Compound  Space group  Theory  Result
MnTa2(P2O7)3  P21/c, #14  r2SCAN+U  effective density of valence states at 300 K 1.1e+21 per cm³; distance to the next valence band of its spin 0.00 eV; distance to the valence top of the other spin 2.26 eV
C19H14NOPS  P-1, #2  r2SCAN+rVV10  energy of formation -0.04 eV/atom
CsErMnCl6  P312  r2SCAN+U+rVV10  band centre from the valence band top (filled shells, Cl 3p) -2.03 eV
Mg3Ag6Ga2  C2/m  DFT-r2SCAN  resistivity times mean free path along worst axis 16.9 ×10⁻¹⁶ Ω m²
GaBi2  P6/mmm, #191  r2SCAN+rVV10  interband ε2 (0.5 eV) 66; interband ε2 (0.75 eV) 49; interband ε2 (1 eV) 40; interband ε2 (1.25 eV) 26; interband ε2 (1.5 eV) 32; interband ε2 (2 eV) 13
SrZnP14  Pnma  DFT-HSE06  calculated band gap with spin-orbit coupling 1.80 eV
C3H6N7NaO2  C2/c, #15  r2SCAN+rVV10  energy above hull 222 meV/atom; cohesive energy 4.41 eV/atom; density 1.72 g/cm³
La2Cu3In  Fmmm, #69  DFT-r2SCAN  reflectance (450 nm) 44 %; reflectance (550 nm) 55 %; reflectance (633 nm) 65 %; reflectance (650 nm) 68 %